PbTi₂O₆ [C2/m, No. 12], Pb interstitial / r2SCAN with HSE06 band edges (remark: further charges may be stable) / donor level (+/0) below E_c 0.01 eV
bixbyite In2O3 [Ia-3], F on O's site / r2SCAN with HSE06 band edges (remark: Its formation energy is below zero at every Fermi level, so either the crystal takes up this defect in bulk, or a competing phase that would limit it isn't listed) / donor level (+/0) below E_c 0.03 eV
Cu₂HfSe₃ [C2/m, No. 12], Gd at the Cu position, crystallographic site 4i, (x, y, z) = (0.29, 0, 0.56) / r2SCAN with HSE06 band edges (remark: 4f levels left out) / double donor level (2+/+) below E_c 0.23 eV / donor level (+/0) above E_v 1.21 eV / donor level (+/0) below E_c 0.06 eV
CuBSe₂ [Pna2₁, No. 33], B interstitial / r2SCAN with HSE06 band edges (remark: further charges may be stable) / transition level (3+/+) below E_c 2.56 eV / transition level (+/−) below E_c 1.92 eV / double acceptor level (−/2−) below E_c 0.02 eV
monoclinic WO₃ [P2₁/c, No. 14], C at the O position, 4e Wyckoff site, (x, y, z) = (0.22, 0.04, 0.51) / HSE (remark: further charges may be stable) / transition level (4+/3+) below E_c 0.07 eV / triple donor level (3+/2+) below E_c 0.04 eV / double donor level (2+/+) above E_v 2.89 eV / double donor level (2+/+) below E_c 0.02 eV / donor level (+/0) above E_v 2.90 eV / donor level (+/0) below E_c 0.00 eV
α-TiNBr [Pmmn], S on N's site / r2SCAN+rVV10 with HSE06 band edges (remark: further charges may be stable) / donor level (+/0) below E_c 0.01 eV
BaV₈O₂₁ [P1̄, No. 2], H interstitial / r2SCAN with HSE06 band edges / donor level (+/0) below E_c 0.05 eV
β-Ga₂O₃ [C2/m, No. 12], Zr at the Ga position, crystallographic site 4i, (x, y, z) = (0.34, 0, 0.19) / r2SCAN with HSE06 band edges (remark: further charges may be stable) / donor level (+/0) below E_c 0.03 eV